DFT results

Q: What does PET-OMat-S (machine-learned potential) give for Co2AgAl in #187?
A: The single-crystal elastic constant C44 is 48.68 GPa, the VRH Poisson's ratio is 0.319, the polycrystalline longitudinal sound velocity is 5.044 km s⁻¹, the polycrystalline shear wave velocity is 2.600 km s⁻¹ and the θ_D from the mean sound velocity is 365.2 K.

Task: estimate the r2SCAN result for K2H2VOF5 in #15.
Answer: maximum local spin moment 1.622 μB

Q: What does HISS give for Ti6N5 (110) in #12 (12.8 Å thick film)?
A: The theoretical band gap is 0.00 eV.

Q: What does r2SCAN+SOC give for Zn-site Al (Al(Zn)) (4-fold site) in Ba2Zn3In2 in #12 (1-in-12 replacement)?
A: The electronic DOS in a window of about ±0.4 eV centered on the Fermi energy is 0.655 states/eV per atom.